Simulation summary

According to OFR2, AgBGeO$_4$ (space group I$\bar{4}$, no. 82) has a computed electronic band gap of 1.73 eV.
At the PBEsol level, Li$_2$CsSb(100) surface (space group Pmmn, no. 59) (9.5 Å thick) shows an electron affinity χ of 2.29 eV.
At the optB88-vdW level, the (11-20) surface of CaScPt2Ga2 (space group P-3m1) (8.7 Å film) (remark: doubtful: it includes the strain energy of another functional's geometry) shows a surface energy of 1.44 J/m^2.
At the HSE06 level, the As$_{\mathrm{Te}}$ defect in Ge$_6$SSe$_4$Te (space group P1, no. 1) (substitution level 1/4) (remark: doubtful: it relaxed to a cell whose proportions differ from the given one's by over 8%) shows a computed widest DOS gap near the Fermi level E$_F$ of 0.319 eV and a computed energy gap between occupied and unoccupied states of 0.000 eV.
According to HSE06, the (010) surface of SrMn2F6 (space group C2/m) (4.1 Å film) (remark: not the ground state) has an electron affinity χ of 2.11 eV.
According to r2SCAN+D3(BJ), the S$_{\mathrm{Se}}$ defect (site 4 of 7) in W$_3$NbSe$_7$Te (space group P3m1, no. 156) (substitution level 1/21) has a near-Fermi-level density of states (DOS, window half-width ≈ 0.4 eV) of 0.265 states/eV per atom.
At the HSE06 level, the (11-20) surface of TaW3N4 (space group P-6m2) (7.2 Å film) shows a computed electronic band gap of 0.00 eV.
According to PBEsol+D3, K substituting for Ba (next to 4 Cl and 2 Si) in Ba4SiCl4 (space group C2/m) (1 in 12) (remark: doubtful: it includes the strain energy of another functional's geometry) has a substitution energy E$_{sub}$ of 0.83 eV.
At the vdW-DF2 level, the Pt$_{\mathrm{In}}$ defect in corundum-type In$_2$S$_3$ (substitution level 1/12) (remark: doubtful: it includes the strain energy of another functional's geometry) shows a substitution energy E$_{sub}$ of 1.28 eV.
According to MACE-MPA-0 (machine-learned potential), Co$_8$W (space group I4/mmm, no. 139) has a lowest ω$_{opt}$(Γ) (< 0 if imaginary) of 120.3 cm-1.
According to PBEsol, F substituting for O (site 4 of 4) in HfSn3O8 (space group P2) (1 in 16) has a substitution energy E$_{sub}$ of 0.53 eV.
Experimentally, undoped GeS2 (phase not stated) has a band gap of 3.4 eV. At the r2SCAN level, Te substituting for S in GeS2 (space group I-42d) (1 in 32) shows a computed widest DOS gap near the Fermi level E$_F$ of 2.307 eV and a computed energy gap between occupied and unoccupied states of 2.307 eV.